Calculated properties

## orthorhombic Al20Si4P15 [Pmma]
DFT (r2SCAN) results
formation energy per atom: -0.54 eV per atom

## WReIrB6 [Ama2]
DFT (r2SCAN) results
formation energy per atom: -0.35 eV per atom

## OsTc3N2 [P3m1]
DFT (r2SCAN) results
formation energy per atom: 0.03 eV per atom

## monoclinic In3S4 [C2/m]
DFT (r2SCAN) results
formation energy per atom: -0.70 eV per atom

## CuNbO3 [C2/m]
r2SCAN+U results
formation energy per atom: -2.25 eV per atom

## triclinic V6Si2O13 [P-1]
r2SCAN+U results
formation energy per atom: -2.68 eV per atom

## Th4C3 [Pm-3m], no spin
DFT (r2SCAN) results
formation energy per atom: -0.32 eV per atom
observed: ThC0.75 (alloy, Fm-3m): formation enthalpy -16.6 kcal/mol (298 K, oxygen bomb calorimetry)

## cubic InAl3Sb4 [P-43m]
r2SCAN+rVV10 results
formation energy per atom: -0.22 eV per atom

## trigonal GaSiCN [P3m1]
hybrid DFT (HSE06) results
formation energy per atom: -0.45 eV per atom

## PdRe2O8 [P-4]
vdW-DF3-opt2 results
formation energy per atom: -1.41 eV per atom

## monoclinic (NO)(PF6) [Cc]
r2SCAN+rVV10 results
formation energy per atom: -2.14 eV per atom

## triclinic Li5Ta3O10 [P-1]
DFT (r2SCAN) results
formation energy per atom: -2.80 eV per atom

## monoclinic Sr2Cu2O5 [P2/c]
r2SCANh results
formation energy per atom: -1.70 eV per atom

## trigonal Zr4Mo4Ge3C5 [P-3m1]
DFT-PBEsol results
formation energy per atom: -0.54 eV per atom

## GeIr2Te3 [P21]
r2SCAN+rVV10 results
formation energy per atom: -0.37 eV per atom

## monoclinic Ni2RhIr2 [Cm]
r2SCAN+rVV10 results
formation energy per atom: 0.01 eV per atom